Calculated properties

At the DFT (r2SCAN) level, monoclinic La2Si3O9(100) surface in C2/m (terminated by O over LaO) shows a calculated surface bandgap Eg of 4.42 eV.
According to r2SCAN+U, double perovskite bismuth nickel manganese oxide(010) surface in P2_1/c (terminated by O over O) has a calculated surface bandgap Eg of 1.10 eV.
At the DFT (r2SCAN) level, monoclinic Ba3Ga10GeO20(100) surface in C2/m (terminated by 2 O over Ba) shows a calculated surface bandgap Eg of 3.13 eV.
According to DFT (r2SCAN), hexagonal silicon diphosphate(11-20) surface in P6_3/m (terminated by a half-occupied layer of O over a half-occupied layer of O and O) has a calculated surface bandgap Eg of 5.09 eV.
At the DFT (r2SCAN) level, the (101) surface of Ba3GeO5 in I4/mcm (ending in half a plane of O over O and Ba) shows a calculated surface bandgap Eg of 2.96 eV.
According to DFT (r2SCAN), monoclinic BaSc2Si3O10(100) surface in P2_1/m (terminated by 2 O over O) has a calculated surface bandgap Eg of 4.29 eV.
At the DFT (r2SCAN) level, the (101) surface of Sr(OH)2 in Pnma (ending in half a plane of O over 2 H) shows a calculated surface bandgap Eg of 4.32 eV.
According to DFT (r2SCAN), tetragonal copper selenophosphate(001) surface in I-42m (terminated by a half-occupied layer of Cu over 2 Se) has a calculated surface bandgap Eg of 0.28 eV.
At the r2SCAN+U level, orthorhombic K2TiF5(001) surface in Pnma (terminated by K over 2 F, K and 2 F) shows a calculated surface bandgap Eg of 1.97 eV.
According to r2SCAN+U, tetragonal PdCrSbO6(110) surface in P4_2nm (terminated by 3 O over Pd2Cr2Sb2O6) has a calculated surface bandgap Eg of 0.64 eV.
At the DFT (r2SCAN) level, tetragonal GaCrSnO6(100) surface in P4_2nm (terminated by 3 O over GaCrSn) shows a calculated surface bandgap Eg of 0.00 eV.
According to DFT (r2SCAN), monoclinic BiCuMgS3(100) surface in P2_1/m (terminated by S over Mg) has a calculated surface bandgap Eg of 0.76 eV.
According to DFT (r2SCAN), the (010) facet of orthorhombic potassium chlorate(V) in Pnma (terminated by O over KClO) has a calculated surface bandgap Eg of 5.76 eV.
According to r2SCAN+U, perovskite sodium nickel trifluoride(100) surface (terminated by 2 F over Na) has a calculated surface bandgap Eg of 4.36 eV.
At the r2SCAN+rVV10 level, monoclinic Ba3Si2As4(001) surface in C2/c (terminated by Si over As) shows a calculated surface bandgap Eg of 0.99 eV.
At the DFT (r2SCAN) level, tetragonal ErSF(101) surface in P4/nmm (terminated by S over F) (remark: 4f levels left out) shows a calculated surface bandgap Eg of 1.39 eV.
According to DFT (r2SCAN), orthorhombic BaVN2(010) surface in Cmce (terminated by Ba over N) has a calculated surface bandgap Eg of 0.00 eV.
At the DFT (r2SCAN) level, the (31-1) surface of Ca2ZrTiN4 in P2/m (ending in Ca2ZrTiN4 over Ca2ZrTiN4) shows a calculated surface bandgap Eg of 0.47 eV.
At the r2SCAN+rVV10 level, rhombohedral NiSc7Br12(31-42) surface in R-3 (terminated by Sc over NiSc5Br12) shows a calculated surface bandgap Eg of 0.13 eV.
According to DFT (r2SCAN), monoclinic Ca2Hf3O8(110) surface in C2/m (terminated by O over O and Ca) has a calculated surface bandgap Eg of 4.29 eV.
According to DFT (r2SCAN), rhombohedral rhodium(III) fluoride(10-10) surface in R-3c (terminated by RhF3 over RhF3) has a calculated surface bandgap Eg of 0.48 eV.
At the r2SCAN+rVV10 level, triclinic Cs2PSe5(001) surface in P-1 (terminated by Se over Cs) shows a calculated surface bandgap Eg of 1.72 eV.
At the DFT (r2SCAN) level, the (01-12) surface of BaNb2V2O11 in R-3m (ending in half a plane of O over O) shows a calculated surface bandgap Eg of 1.81 eV.
At the DFT (r2SCAN) level, tetragonal Sr3Cu2Fe2O5S2(001) surface in I4/mmm (terminated by a half-occupied layer of Cu over S) shows a calculated surface bandgap Eg of 0.88 eV.